According to r2SCAN+rVV10 with HSE06 band edges, F on O's site in WO(P2O7) (space group C2/m) (site 4i at 0.01 0 0.76, in the growth that favours it most) (remark: further charges may be stable; Its formation energy is below zero at every Fermi level, so either the crystal takes up this defect in bulk, or a competing phase that would limit it isn't listed) has a formation energy with Fermi level at valence band top (charge +1) of -2.63 eV and a formation energy with Fermi level at valence band top (charge 0) of -0.12 eV.
At the r2SCAN with HSE06 band edges level, a vacancy on the Ti sublattice in SrTiN2 (space group P4/nmm) shows a unpaired electrons (charge -3) of 1 and a unpaired electrons (charge -4) of 0.00.
According to r2SCAN with HSE06 band edges, N on the C site in B2CS (space group I-42d) (in the growth environment that most promotes this defect) has a formation energy with Fermi level in mid gap of 1.82 eV.
At the DD-RSH-CAM level, Al on the Ti site in Bi6Ti3TeO18 (space group P1) (Wyckoff position 1a (0.19, 0.05, 0.42)) (remark: further charges may be stable) shows a transition level above valence band (+1/-1) of 1.26 eV and a transition level below conduction band (+1/-1) of 3.15 eV.